DFT results

* Mo [Im3̄m], Cu_Mo–F_Mo pair (with F off-center), supercell size: 108 sites: PBEsol on rescaled r2SCAN geometries (remark: not checked against measurements; may include binding to the vacancy beside F; the interaction reaches far, so further shells and periodic images may matter; only an order of magnitude, with no vibrational entropy) log10 of the equilibrium association constant K = [XY]/([X][Y]) in dilute solution at 100 °C (pair and free-solute concentrations per host atom) 7.8, log10 of the equilibrium association constant K = [XY]/([X][Y]) in dilute solution at 400 °C (pair and free-solute concentrations per host atom) 4.6
* Ru [P6₃/mmc], pair of substitutional copper (replacing ruthenium) and interstitial carbon atoms, supercell size: 96 sites: r2SCAN (remark: not checked against measurements; only an order of magnitude, with no vibrational entropy) log10 of the equilibrium association constant K = [XY]/([X][Y]) in dilute solution at 100 °C (pair and free-solute concentrations per host atom) 3.7, log10 of the equilibrium association constant K = [XY]/([X][Y]) in dilute solution at 400 °C (pair and free-solute concentrations per host atom) 2.5